{"compound": "OH-terminated amorphous SiO₂ (4.1 OH nm⁻²)", "system": "reaction O-[C4H12NSi]* + TiCl4 → O-TiCl3* + [C4H12NSi]Cl at a full inhibitor layer of bis(dimethylamino)dimethylsilane (bound by SiMe2(NMe2)2 + H* → SiC4H12N* + C2H7N; 2.1 per nm²), 1.45 nm² slab cell, gas phase at 10 Pa", "method": "transition-state theory on r²SCAN+rVV10", "remark": "not checked against measurements; one patch of a glass that a learned potential made; the slab has a lower form; with estimated vibrations", "log10 of the net rate per site in s⁻¹ at 150 °C, for this reaction in the absence of competing ones": -12.6, "log10 of the net rate per site in s⁻¹ at 250 °C, for this reaction in the absence of competing ones": -10.3, "log10 of the net rate per site in s⁻¹ at 350 °C, for this reaction in the absence of competing ones": -8.7}